Calculated properties

At the DFT (r2SCAN) level, Hf2MoIr (P4/mmm) shows a states at Fermi level with spin-orbit coupling of 0.72 per eV per atom.
According to DFT (r2SCAN), Pt4LaB (P6/mmm) has a states at Fermi level with spin-orbit coupling of 0.31 per eV per atom and a cohesive energy with spin-orbit coupling of 5.96 eV/atom.
According to r2SCAN+rVV10, PaBi3Tl3Se8 (R-3m) has a formation energy of -0.71 eV/atom.
According to DFT (r2SCAN), K3NiO2 (P42/mnm) has an effective density of valence states at 300 K of 2.5e+21 per cm³, a distance to the next valence band of its spin of 0.00 eV and a distance to the valence top of the other spin of 0.50 eV.
At the DFT (r2SCAN) level, In2CdS4 (Fd-3m) shows a band centre from the valence band top (filled shells, S 3p) of -1.88 eV.
According to DFT (r2SCAN), AlZnTiHf (P4mm) has a states at Fermi level with spin-orbit coupling of 0.58 per eV per atom and a cohesive energy with spin-orbit coupling of 4.24 eV/atom.
According to DFT (r2SCAN), Al3NiZr3Ge2 (P-62m) has a unscreened plasma energy of free electrons of 2.64 eV, a least unscreened plasma energy over polarisations of 1.77 eV, a lowest plasmon of 17.26 eV, a sunlight absorbed by an opaque piece of 47 %, a daylight through a 10 nm film of 24 % and a width of hyperbolic range of 0.00 eV.
At the DFT (r2SCAN) level, Au4AgCu (C2/m) shows an absorption of a small sphere in water (400 to 700 nm) of 33 μm²/μm³ and an absorption of a small sphere in water (700 to 1350 nm) of 1.0 μm²/μm³.
According to r2SCAN+rVV10, CsBaPaS4 (I4mm) has a quadrupole coupling size (Ba) of 28.6 MHz, a highest NQR line (Ba) of 14.3 MHz, a field gradient Vzz (Pa) of -18.0 ×10²¹ V/m² and a field gradient's asymmetry (Pa) of 0.00.
At the DFT (r2SCAN) level, VP (Pnma) shows a field gradient Vzz (V) of 3.33 ×10²¹ V/m², a field gradient's asymmetry (V) of 0.24, a quadrupole coupling size (V) of 4.18 MHz, a highest NQR line (V) of 0.891 MHz, a field gradient Vzz (P) of -4.42 ×10²¹ V/m² and a field gradient's asymmetry (P) of 0.23.
At the DFT (r2SCAN) level, Sn3AgSr2 (Cm) shows an elastic constant (C46) of -9.6 GPa.
According to DFT (r2SCAN), AuAg2La3 (P4/mmm) has a resistivity times mean free path along worst axis of 14.7 ×10⁻¹⁶ Ω m².
At the DFT (r2SCAN) level, Sn2Ni4Mg3 (P-3m1) shows a unscreened plasma energy of free electrons of 5.06 eV, a least unscreened plasma energy over polarisations of 3.65 eV, a lowest plasmon of 14.97 eV, a sunlight absorbed by an opaque piece of 43 %, a daylight through a 10 nm film of 29 % and a width of hyperbolic range of 0.00 eV.
According to DFT (r2SCAN), Au4Ag9La11 (Cmmm) has a mean Bader charge (La) of 1.37 e, a mean Bader charge (Ag) of -1.06 e and a mean Bader charge (Au) of -1.37 e.
At the DFT (r2SCAN) level, ZnCo2 (I4/mmm) shows a reflectance (450 nm) of 53 %, a reflectance (550 nm) of 60 %, a reflectance (633 nm) of 56 % and a reflectance (650 nm) of 57 %.
At the r2SCAN+rVV10 level, CsK2AgO2 (I4/mmm) shows a nearest neighbours (Ag–O) of 2.00 Å, a nearest neighbours (K–O) of 2.70 Å and a nearest neighbours (Cs–O) of 2.92 Å.